Relaxed structures from a DFT study of a regular Si-O bond near the interface of SiO2 on the polar faces of GaN

They can include metastable forms and reference structures, such as a clean host or a free molecule. Learned potentials proposed many of the starting structures, and made any amorphous part.

A reaction's end (Ga79H9N76O73Si33), relaxed in r2SCAN:
270
Lattice="11.4786 0 0 -0.4415 11.4701 0 0.483 -0.349 25.1699" pbc="T T T"
N 2.289 8.854 0.441
N 8.442 7.212 0.514
N 4.579 11.119 0.605
N 9.364 4.19 0.699
N 6.232 4.887 0.745
N 3.206 5.739 0.719
N 0.102 6.488 0.715
N 5.395 8.017 0.692
N 1.871 0.466 0.846
N 0.993 3.474 0.848
N 10.694 9.57 0.826
N 7.706 10.361 0.842
N 10.299 1.195 0.907
N 7.181 1.932 0.897
N 4.093 2.728 0.965
Ga 4.057 9.354 1.223
Ga 3.702 0.888 1.349
Ga 7.997 5.439 1.268
Ga 1.864 7.068 1.267
Ga 10.238 7.742 1.256
Ga 7.182 8.557 1.331
Ga 1.013 10.095 1.321
Ga 6.743 0.12 1.388
Ga 8.961 2.439 1.437
Ga 2.746 4.002 1.438
Ga 11.106 4.746 1.361
Ga 4.981 6.208 1.375
Ga 0.549 1.709 1.502
Ga 5.863 3.192 1.526
Ga 9.439 10.896 1.495
N 1.881 7.053 3.25
N 10.234 7.782 3.245
N 4.074 9.324 3.222
N 6.734 0.126 3.346
N 3.661 0.896 3.331
N 11.129 4.73 3.319
N 8.041 5.502 3.257
N 4.969 6.262 3.315
N 7.172 8.543 3.282
N 1.004 10.076 3.282
N 0.567 1.683 3.421
N 8.934 2.443 3.389
N 5.85 3.197 3.439
N 2.749 3.983 3.37
N 9.4 10.852 3.418
Ga 3.198 5.777 3.949
Ga 0.102 6.529 3.905
Ga 8.489 7.268 3.937
Ga 5.396 8.056 3.925
Ga 2.331 8.822 3.933
Ga 10.725 9.547 3.949
Ga 1.895 0.382 3.968
Ga 10.271 1.176 4.026
Ga 7.174 1.906 4.01
Ga 4.065 2.684 4.003
Ga 0.982 3.48 3.998
Ga 9.358 4.246 3.962
Ga 6.298 5.003 3.981
Ga 7.618 10.322 3.974
Ga 4.526 11.085 3.963
N 1.879 0.384 5.922
N 7.157 1.917 5.946
N 0.981 3.466 5.929
N 9.354 4.249 5.913
N 6.287 5.006 5.928
N 3.212 5.767 5.896
N 0.111 6.527 5.878
N 8.488 7.282 5.9
N 5.408 8.055 5.897
N 2.334 8.833 5.895
N 10.732 9.562 5.902
N 7.618 10.327 5.929
N 4.528 11.093 5.927
N 10.27 1.167 5.972
N 4.059 2.695 5.953
Ga 8.922 2.456 6.538
Ga 11.131 4.736 6.53
Ga 1.891 7.043 6.507
Ga 10.254 7.796 6.537
Ga 9.398 10.822 6.549
Ga 6.738 0.131 6.573
Ga 3.635 0.895 6.562
Ga 0.579 1.675 6.568
Ga 5.84 3.219 6.554
Ga 2.734 3.998 6.557
Ga 8.037 5.514 6.589
Ga 4.967 6.277 6.573
Ga 7.17 8.551 6.572
Ga 4.095 9.314 6.578
Ga 1 10.084 6.58
N 1.916 7.049 8.435
N 6.747 0.138 8.531
N 3.629 0.9 8.515
N 0.592 1.668 8.525
N 8.905 2.455 8.465
N 5.827 3.227 8.499
N 2.703 4.012 8.499
N 11.126 4.717 8.473
N 4.973 6.276 8.537
N 10.248 7.802 8.491
N 7.179 8.56 8.537
N 9.419 10.811 8.499
N 8.018 5.513 8.552
N 4.11 9.315 8.554
N 1.002 10.092 8.559
Ga 10.252 1.175 9.015
Ga 0.145 6.523 8.997
Ga 7.147 1.949 9.131
Ga 4.034 2.729 9.066
Ga 9.357 4.224 9.125
Ga 4.529 11.129 9.139
Ga 1.892 0.396 9.237
Ga 0.96 3.46 9.186
Ga 6.25 4.984 9.23
Ga 3.199 5.775 9.18
Ga 8.496 7.289 9.196
Ga 5.444 8.029 9.214
Ga 2.319 8.797 9.156
Ga 10.733 9.546 9.213
Ga 7.658 10.342 9.173
N 10.215 1.189 10.891
N 0.211 6.527 10.86
N 3.97 2.762 10.95
N 7.108 1.959 11.079
N 9.34 4.214 11.064
N 3.213 5.77 11.104
N 2.356 8.802 11.108
N 7.725 10.373 11.122
N 4.521 11.148 11.128
N 0.882 3.434 11.208
N 6.205 4.953 11.233
N 8.495 7.282 11.172
N 5.472 8.052 11.238
N 1.914 0.409 11.293
N 10.778 9.495 11.261
Ga 4.111 9.335 11.512
Ga 11.09 4.85 11.597
Ga 6.786 0.165 11.707
Ga 3.732 1.05 11.745
Ga 0.417 1.579 11.712
Ga 8.904 2.424 11.656
Ga 5.704 3.124 11.724
Ga 10.336 7.602 11.668
Ga 9.525 10.916 11.679
Ga 2.7 4.004 11.792
Ga 7.999 5.459 11.752
Ga 1.877 6.999 11.793
Ga 4.912 6.258 11.949
Ga 7.259 8.625 11.897
Ga 1.083 10.039 11.947
O 10.611 6.056 13.043
O 10.976 0.377 13.184
O 4.859 2.058 13.214
H 2.694 3.943 13.316
H 1.638 6.916 13.297
O 8.935 2.025 13.425
O 6.664 -0.105 13.46
O 8.145 5.364 13.545
O 7.39 8.972 13.689
O 1.444 9.781 13.698
O 4.866 6.271 13.777
Si 9.83 0.971 14.243
Si 9.569 5.621 14.225
Si 7.089 10.4 14.409
O 3.308 8.122 14.69
O 8.529 11.147 14.735
Si 4.945 2.457 14.811
O 6.082 3.633 14.86
Si 2.417 9.472 14.933
O 10.068 4.285 14.957
O 3.563 10.634 14.97
Si 3.985 6.702 15.063
O 3.506 3.011 15.315
O 2.811 5.581 15.313
O 9.624 6.869 15.254
H 1.842 1.337 15.466
O 10.574 1.743 15.457
O 0.95 3.62 15.615
O 6.138 10.305 15.732
O 5.364 1.229 15.767
Si 10.873 3.278 15.915
Si 2.471 4.117 15.9
O 7.388 5.86 16.021
Si 4.74 11.094 15.983
Si 6.786 4.334 16.146
N 1.744 0.642 16.189
O 1.651 9.217 16.329
Si 8.533 6.971 16.43
O 4.811 6.842 16.496
H 0.833 0.789 16.603
O 7.899 3.311 16.708
O 8.222 8.553 16.652
H 2.435 0.854 16.898
O 10.601 9.813 16.855
O 5.612 4.481 17.261
O 10.354 3.399 17.463
O 2.565 4.167 17.49
Si 0.589 9.459 17.499
Si 9.108 9.646 17.478
O 4.246 10.779 17.492
O 8.253 11.011 17.661
Si 5.279 5.98 17.814
O 9.128 6.484 17.854
Si 8.824 3.232 18.045
O 0.507 8.062 18.34
O 1.043 10.641 18.542
O 6.61 6.46 18.659
O 8.59 1.844 18.821
Si 2.778 4.867 18.912
O 4.063 5.861 18.866
Si 4.95 -0.236 19.024
Si 8.091 0.316 18.97
Si 8.14 5.998 19.049
O 9.41 9.175 19.005
O 6.503 0.189 19.102
O 8.353 4.388 19.089
O 4.093 1.118 19.29
O 1.492 5.753 19.319
Si 1.004 7.258 19.653
O 3.027 3.624 19.891
Si 1.282 -0.184 20.024
O 4.096 9.992 20.011
O 1.698 1.381 20.152
Si 3.184 2.067 20.248
O 2.262 8.061 20.273
Si 9.493 10.092 20.346
O 8.237 11.102 20.325
O 8.6 6.647 20.447
O 10.783 11.059 20.441
O 11.244 7.095 20.706
Si 2.919 9.371 20.96
O 1.785 10.519 21.082
Si 9.774 7.359 21.311
O 9.517 8.953 21.48
O 3.934 2.162 21.672
O 5.346 0.023 22.328
O 3.266 8.925 22.491
Si 4.822 1.458 22.804
O 9.644 6.743 22.829
O 5.735 8.953 23.41
O 4.907 4.46 23.506
O 11.05 4.587 23.538
O 1.123 7.641 23.503
O 6.036 2.227 23.567
O 9.772 2.224 23.614
O 8.349 4.402 23.627
O 2.316 5.035 23.56
O 1.114 1.184 23.722
O 6.964 6.558 23.661
O 7.778 -0.247 23.801
O 4.269 6.902 23.804
O 8.317 8.637 23.823
Si 2.287 8.696 23.785
Ga 5.592 10.692 23.783
O 9.904 10.653 23.823
Ga 0.752 5.895 23.923
Si 8.516 7.052 23.946
O 1.628 10.19 23.871
O 3.696 1.014 23.953
Si 9.779 3.764 24.043
Ga 6.591 3.994 23.965
Ga 10.849 0.892 24.103
Si 3.765 5.375 24.092
Si 5.726 7.554 24.092
Si 8.437 10.17 24.241
Si 2.3 0.27 24.254
H 7.635 1.549 25.041
H 1.487 3.072 24.994
H 11.124 9.342 24.979
H 4.654 2.404 25.12

A reaction's end (Ga79H9N76O73Si33), relaxed in r2SCAN:
270
Lattice="11.4786 0 0 -0.4415 11.4701 0 0.483 -0.349 25.1699" pbc="T T T"
N 2.313 8.85 0.427
N 8.469 7.203 0.505
N 4.607 11.12 0.599
N 9.395 4.184 0.694
N 6.262 4.883 0.738
N 3.236 5.736 0.711
N 0.129 6.481 0.714
N 5.421 8.016 0.68
N 1.902 0.465 0.842
N 1.024 3.471 0.844
N 10.722 9.566 0.821
N 7.733 10.36 0.843
N 10.327 1.19 0.9
N 7.212 1.928 0.891
N 4.127 2.725 0.96
Ga 10.266 7.737 1.25
Ga 4.084 9.352 1.211
Ga 3.732 0.887 1.347
Ga 8.028 5.433 1.265
Ga 1.893 7.065 1.259
Ga 7.21 8.552 1.321
Ga 1.042 10.092 1.312
Ga 6.771 0.118 1.386
Ga 8.992 2.434 1.433
Ga 2.778 3.998 1.432
Ga 11.135 4.74 1.361
Ga 5.012 6.205 1.365
Ga 0.577 1.706 1.495
Ga 5.897 3.189 1.522
Ga 9.468 10.892 1.491
N 1.917 7.046 3.241
N 10.268 7.775 3.239
N 4.11 9.317 3.211
N 6.773 0.122 3.345
N 3.698 0.89 3.325
N 11.163 4.72 3.318
N 8.079 5.491 3.253
N 5.007 6.254 3.306
N 7.209 8.535 3.274
N 1.04 10.069 3.274
N 0.601 1.677 3.414
N 8.973 2.436 3.384
N 5.892 3.19 3.435
N 2.786 3.977 3.364
N 9.437 10.845 3.413
Ga 3.237 5.771 3.94
Ga 0.139 6.521 3.895
Ga 8.525 7.256 3.931
Ga 5.432 8.048 3.915
Ga 2.368 8.814 3.922
Ga 10.76 9.539 3.944
Ga 1.931 0.377 3.959
Ga 10.308 1.169 4.023
Ga 7.216 1.901 4.012
Ga 4.107 2.678 3.995
Ga 1.02 3.472 3.994
Ga 9.393 4.234 3.967
Ga 6.336 4.996 3.98
Ga 7.657 10.313 3.97
Ga 4.563 11.078 3.953
N 1.921 0.377 5.91
N 4.112 2.688 5.943
N 1.025 3.455 5.924
N 9.394 4.229 5.921
N 6.332 4.997 5.928
N 3.258 5.761 5.886
N 0.154 6.516 5.866
N 8.53 7.263 5.894
N 5.452 8.042 5.887
N 2.379 8.821 5.884
N 10.771 9.55 5.898
N 7.664 10.314 5.927
N 4.572 11.081 5.916
N 10.314 1.155 5.967
N 7.211 1.911 5.95
Ga 3.679 0.887 6.544
Ga 2.784 3.989 6.54
Ga 11.173 4.726 6.522
Ga 1.932 7.031 6.497
Ga 10.294 7.778 6.527
Ga 6.782 0.124 6.561
Ga 0.619 1.663 6.568
Ga 8.978 2.434 6.564
Ga 5.892 3.209 6.557
Ga 8.082 5.497 6.599
Ga 5.013 6.266 6.57
Ga 7.214 8.533 6.561
Ga 4.142 9.302 6.566
Ga 1.046 10.074 6.561
Ga 9.443 10.817 6.551
N 1.959 7.034 8.427
N 6.794 0.133 8.514
N 3.68 0.894 8.49
N 0.64 1.659 8.522
N 8.981 2.418 8.503
N 5.892 3.216 8.506
N 2.767 4.005 8.475
N 11.169 4.709 8.459
N 5.027 6.264 8.538
N 10.288 7.774 8.479
N 7.228 8.532 8.526
N 4.166 9.3 8.545
N 1.055 10.079 8.532
N 9.466 10.801 8.505
N 8.069 5.489 8.57
Ga 4.09 2.718 9.049
Ga 0.189 6.505 8.996
Ga 10.334 1.143 9.092
Ga 7.209 1.934 9.145
Ga 9.415 4.199 9.141
Ga 2.371 8.785 9.131
Ga 7.689 10.321 9.139
Ga 4.577 11.124 9.112
Ga 1.946 0.387 9.217
Ga 1.02 3.464 9.154
Ga 6.296 4.971 9.25
Ga 3.25 5.764 9.167
Ga 8.541 7.269 9.206
Ga 5.498 8.014 9.216
Ga 10.787 9.518 9.172
N 4.035 2.754 10.933
N 0.252 6.509 10.866
N 10.353 1.116 11.002
N 7.185 1.945 11.1
N 0.968 3.475 11.124
N 9.403 4.173 11.084
N 3.268 5.772 11.091
N 2.416 8.787 11.086
N 7.731 10.339 11.072
N 4.575 11.145 11.091
N 1.984 0.391 11.234
N 8.535 7.258 11.201
N 10.832 9.45 11.182
N 6.245 4.948 11.271
N 5.527 8.044 11.26
Ga 4.169 9.34 11.475
Ga 11.15 4.83 11.604
Ga 10.383 7.58 11.647
Ga 9.519 10.813 11.607
Ga 6.832 0.147 11.696
Ga 3.782 1.036 11.712
Ga 9.002 2.369 11.694
Ga 5.76 3.104 11.733
Ga 0.575 1.671 11.758
Ga 2.761 4.005 11.759
Ga 8.056 5.42 11.778
Ga 1.926 6.99 11.776
Ga 7.305 8.626 11.928
Ga 1.126 10.026 11.854
Ga 4.937 6.263 11.978
O 10.666 5.986 13.09
O 4.87 2.054 13.21
H 2.726 3.935 13.287
H 1.69 6.934 13.281
O 6.616 -0.154 13.434
O 9.046 1.896 13.432
O 9.997 10.922 13.475
O 8.201 5.264 13.571
O 1.379 9.803 13.645
N 0.318 1.471 13.653
O 7.576 9.095 13.701
O 4.725 6.402 13.803
H 9.656 10.142 13.944
H 0.924 0.715 13.973
H 0.669 2.287 14.149
Si 9.615 5.553 14.271
Si 9.877 0.914 14.394
Si 7.044 10.453 14.474
Si 4.908 2.426 14.815
O 6.002 3.641 14.908
O 3.048 8.078 14.937
Si 2.293 9.508 14.935
O 3.449 10.659 14.954
O 8.731 -0.137 15.062
O 10.111 4.245 15.063
Si 3.837 6.673 15.131
O 3.437 2.9 15.319
O 2.732 5.468 15.328
O 9.582 6.828 15.28
O 5.366 1.189 15.741
O 5.975 10.185 15.682
O 10.374 1.678 15.766
O 0.909 3.452 15.807
Si 2.436 4.005 15.964
O 7.303 5.862 16.02
Si 4.651 11.072 15.973
Si 10.796 3.212 16.099
Si 6.721 4.333 16.191
O 1.419 9.629 16.278
Si 8.469 6.943 16.441
O 4.684 6.791 16.55
O 8.138 8.522 16.671
O 7.849 3.332 16.76
O 10.405 9.919 16.856
O 5.565 4.47 17.324
O 2.637 4.099 17.54
Si 0.403 9.624 17.509
Si 8.931 9.674 17.511
O 4.159 10.812 17.49
O 10.272 3.455 17.627
O 7.981 10.958 17.744
Si 5.195 5.96 17.871
O 9.043 6.449 17.873
Si 8.723 3.237 18.133
O 0.452 8.181 18.267
O 0.827 10.809 18.549
O 6.526 6.485 18.684
O 8.488 1.833 18.88
Si 2.696 4.872 18.941
Si 4.792 -0.156 19.018
Si 7.917 0.33 19.043
O 4.006 5.832 18.954
O 9.331 9.222 19.025
Si 8.047 6.003 19.081
O 6.326 0.305 19.187
O 3.897 1.181 19.249
O 8.216 4.389 19.166
O 1.393 5.808 19.159
Si 0.926 7.307 19.556
O 2.821 3.671 19.998
O 3.94 10.07 19.997
Si 1.125 -0.132 20.087
O 2.207 8.046 20.204
O 1.595 1.398 20.329
Si 3.069 2.108 20.302
Si 9.367 10.127 20.381
O 8.068 11.082 20.381
O 8.526 6.676 20.46
O 10.618 11.142 20.502
O 11.172 7.145 20.614
Si 2.802 9.368 20.926
O 1.594 10.437 21.067
Si 9.726 7.384 21.289
O 9.448 8.97 21.491
O 3.956 2.183 21.649
O 5.349 0.03 22.325
O 3.223 8.907 22.433
Si 4.837 1.474 22.789
O 9.65 6.752 22.804
O 5.721 8.957 23.397
O 6.058 2.235 23.548
O 4.931 4.466 23.497
O 11.069 4.592 23.528
O 1.119 7.645 23.508
O 9.793 2.223 23.609
O 8.376 4.41 23.626
O 2.337 5.037 23.555
O 6.975 6.555 23.647
O 1.131 1.18 23.721
O 7.8 -0.254 23.794
O 4.28 6.907 23.793
O 8.314 8.628 23.838
Si 2.296 8.691 23.768
O 9.923 10.642 23.821
Ga 5.611 10.7 23.771
O 3.707 1.042 23.941
Ga 0.772 5.893 23.924
Si 8.53 7.041 23.937
O 1.665 10.197 23.868
Si 9.804 3.763 24.038
Ga 6.615 3.998 23.956
Ga 10.867 0.885 24.096
Si 3.787 5.377 24.084
Si 5.74 7.557 24.079
Si 8.456 10.163 24.241
Si 2.326 0.277 24.252
H 7.667 1.545 25.035
H 1.517 3.07 24.99
H 11.149 9.336 24.974
H 4.689 2.399 25.115

A reaction's end (Ga79H9N76O73Si33), relaxed in HSE06:
270
Lattice="11.4786 0 0 -0.4415 11.4701 0 0.483 -0.349 25.1699" pbc="T T T"
N 2.318 8.863 0.443
N 8.473 7.22 0.514
N 4.613 11.134 0.611
N 9.401 4.199 0.704
N 6.267 4.896 0.747
N 3.243 5.748 0.718
N 0.136 6.492 0.729
N 5.428 8.032 0.693
N 10.727 9.579 0.831
N 1.908 0.474 0.858
N 10.332 1.204 0.91
N 7.219 1.941 0.902
N 1.031 3.483 0.856
N 7.738 10.372 0.854
N 4.135 2.736 0.97
Ga 4.091 9.367 1.22
Ga 8.034 5.447 1.269
Ga 1.9 7.076 1.268
Ga 10.273 7.751 1.26
Ga 7.217 8.565 1.33
Ga 1.046 10.102 1.325
Ga 6.777 0.132 1.393
Ga 3.739 0.899 1.357
Ga 8.998 2.448 1.442
Ga 2.786 4.009 1.437
Ga 11.142 4.751 1.372
Ga 5.019 6.219 1.37
Ga 0.582 1.719 1.504
Ga 5.904 3.202 1.528
Ga 9.475 10.905 1.498
N 1.925 7.059 3.246
N 10.277 7.79 3.246
N 4.119 9.331 3.216
N 3.707 0.903 3.333
N 11.171 4.735 3.326
N 8.089 5.507 3.257
N 5.017 6.269 3.309
N 7.22 8.55 3.28
N 1.047 10.082 3.283
N 6.784 0.135 3.351
N 0.609 1.692 3.421
N 8.982 2.451 3.39
N 5.903 3.204 3.439
N 2.795 3.991 3.368
N 9.446 10.861 3.417
Ga 3.246 5.786 3.94
Ga 0.147 6.536 3.901
Ga 8.535 7.271 3.938
Ga 5.444 8.063 3.917
Ga 2.377 8.828 3.924
Ga 1.938 0.391 3.962
Ga 10.316 1.183 4.029
Ga 7.227 1.915 4.016
Ga 4.117 2.694 3.994
Ga 1.028 3.486 3.997
Ga 9.402 4.249 3.973
Ga 6.347 5.011 3.979
Ga 10.766 9.555 3.95
Ga 7.669 10.328 3.975
Ga 4.575 11.091 3.955
N 1.93 0.391 5.912
N 4.125 2.705 5.939
N 1.035 3.472 5.926
N 9.406 4.244 5.926
N 6.347 5.011 5.925
N 3.269 5.777 5.883
N 0.161 6.533 5.87
N 8.541 7.279 5.9
N 5.468 8.058 5.886
N 2.389 8.834 5.88
N 10.777 9.568 5.902
N 7.682 10.33 5.929
N 4.589 11.095 5.914
N 10.325 1.172 5.97
N 7.227 1.925 5.952
Ga 3.694 0.903 6.527
Ga 5.907 3.224 6.549
Ga 2.796 4.005 6.532
Ga 11.183 4.743 6.525
Ga 1.941 7.046 6.491
Ga 10.305 7.799 6.533
Ga 6.802 0.136 6.559
Ga 0.628 1.681 6.568
Ga 8.992 2.449 6.571
Ga 8.094 5.513 6.599
Ga 5.027 6.281 6.559
Ga 7.23 8.555 6.566
Ga 4.153 9.315 6.555
Ga 1.052 10.085 6.556
Ga 9.456 10.839 6.566
N 1.967 7.047 8.419
N 6.821 0.141 8.508
N 3.701 0.909 8.467
N 0.656 1.679 8.52
N 8.995 2.434 8.51
N 5.909 3.23 8.496
N 2.782 4.023 8.466
N 11.18 4.727 8.464
N 5.044 6.278 8.521
N 10.3 7.803 8.484
N 7.247 8.561 8.53
N 4.177 9.31 8.527
N 1.06 10.085 8.521
N 9.484 10.837 8.521
N 8.083 5.506 8.568
Ga 4.107 2.734 9.024
Ga 0.197 6.529 8.993
Ga 10.355 1.174 9.122
Ga 7.22 1.942 9.137
Ga 1.037 3.485 9.146
Ga 9.424 4.215 9.144
Ga 3.267 5.785 9.146
Ga 2.382 8.798 9.112
Ga 4.599 11.133 9.075
Ga 1.965 0.391 9.175
Ga 6.309 4.987 9.237
Ga 8.555 7.289 9.2
Ga 5.514 8.028 9.197
Ga 10.788 9.55 9.195
Ga 7.72 10.345 9.171
N 4.051 2.766 10.91
N 0.257 6.535 10.863
N 10.398 1.184 11.039
N 4.596 11.15 11.036
N 7.186 1.945 11.086
N 0.993 3.505 11.125
N 9.41 4.189 11.089
N 3.287 5.796 11.066
N 2.436 8.796 11.065
N 7.777 10.369 11.11
N 2.019 0.377 11.168
N 8.549 7.277 11.185
N 5.536 8.055 11.224
N 10.831 9.483 11.204
N 6.254 4.959 11.256
Ga 4.189 9.355 11.438
Ga 3.81 1.03 11.63
Ga 11.157 4.855 11.592
Ga 6.838 0.148 11.698
Ga 0.658 1.68 11.716
Ga 8.995 2.388 11.708
Ga 5.773 3.113 11.71
Ga 2.792 4.035 11.724
Ga 10.389 7.614 11.652
Ga 9.561 10.871 11.748
Ga 8.064 5.447 11.757
Ga 1.941 7.006 11.752
Ga 1.136 10.02 11.818
Ga 7.309 8.635 11.907
Ga 4.952 6.284 11.959
O 10.66 6.019 13.076
O 4.865 2.045 13.187
H 2.796 3.983 13.259
H 1.709 6.941 13.264
O 6.027 11.167 13.386
O 10.492 -0.163 13.457
O 8.82 1.913 13.451
O 8.19 5.312 13.55
N 1.213 1.469 13.633
O 1.401 9.819 13.613
O 7.409 8.966 13.711
H 1.454 0.484 13.763
O 4.712 6.407 13.785
H 2.011 2.039 13.914
Si 9.605 5.574 14.242
H 0.49 1.634 14.334
Si 9.549 0.799 14.356
Si 6.877 10.312 14.451
Si 4.9 2.403 14.79
O 5.987 3.615 14.896
O 3.062 8.085 14.939
Si 2.249 9.482 14.934
O 10.095 4.235 14.987
O 3.327 10.697 15.023
Si 3.843 6.672 15.119
O 8.063 11.259 15.066
O 3.417 2.89 15.278
O 2.735 5.466 15.317
O 9.582 6.805 15.296
O 10.49 1.646 15.427
O 5.333 1.163 15.722
O 0.905 3.446 15.739
O 5.823 10.091 15.674
Si 2.422 4.006 15.937
Si 10.794 3.165 15.958
O 7.31 5.806 16.026
Si 4.57 11.06 15.996
Si 6.71 4.289 16.181
O 1.333 9.524 16.249
Si 8.457 6.906 16.439
O 4.693 6.753 16.541
O 7.823 3.261 16.727
O 8.093 8.473 16.672
O 10.357 9.888 16.903
O 5.557 4.424 17.311
O 10.257 3.28 17.492
O 2.603 4.075 17.514
Si 0.362 9.583 17.51
Si 8.882 9.616 17.521
O 4.123 10.823 17.523
O 7.938 10.904 17.748
Si 5.197 5.914 17.859
O 9.044 6.423 17.867
Si 8.726 3.158 18.076
O 0.426 8.164 18.307
O 0.829 10.786 18.513
O 6.533 6.405 18.687
O 8.478 1.777 18.854
Si 2.679 4.838 18.921
O 3.999 5.783 18.931
Si 7.898 0.283 19.05
O 9.251 9.152 19.033
Si 4.778 -0.178 19.053
O 8.277 4.33 19.108
O 1.386 5.782 19.147
Si 8.064 5.941 19.067
O 6.313 0.272 19.215
O 3.896 1.159 19.294
Si 0.919 7.274 19.571
O 2.788 3.635 19.973
O 3.929 10.039 20.016
Si 1.111 -0.175 20.055
O 2.208 7.998 20.217
O 1.575 1.354 20.323
Si 3.04 2.083 20.317
Si 9.344 10.075 20.368
O 8.061 11.05 20.385
O 10.604 11.079 20.447
O 8.541 6.595 20.456
O 11.173 7.096 20.634
Si 2.786 9.331 20.93
O 1.567 10.387 21.036
Si 9.717 7.337 21.288
O 9.437 8.922 21.479
O 3.907 2.185 21.675
O 5.347 0.057 22.342
O 3.207 8.897 22.439
Si 4.818 1.492 22.801
O 9.63 6.744 22.814
O 5.717 8.975 23.415
O 4.947 4.515 23.492
O 11.07 4.612 23.543
O 1.119 7.656 23.541
O 9.81 2.243 23.619
O 6.031 2.266 23.552
O 8.377 4.414 23.643
O 2.349 5.057 23.567
O 1.137 1.182 23.745
O 6.976 6.576 23.663
O 7.801 -0.241 23.817
O 4.279 6.936 23.818
O 8.317 8.644 23.847
Si 2.3 8.697 23.789
Ga 5.614 10.719 23.78
O 9.919 10.658 23.837
Ga 0.782 5.901 23.94
O 1.685 10.207 23.88
O 3.71 1.05 23.965
Ga 6.616 4.017 23.963
Si 8.528 7.059 23.95
Ga 10.871 0.898 24.108
Si 9.809 3.779 24.051
Si 3.797 5.402 24.094
Si 5.744 7.577 24.095
Si 2.332 0.283 24.274
Si 8.457 10.176 24.258
H 7.678 1.556 25.048
H 1.521 3.079 25.004
H 11.156 9.349 24.986
H 4.7 2.402 25.126
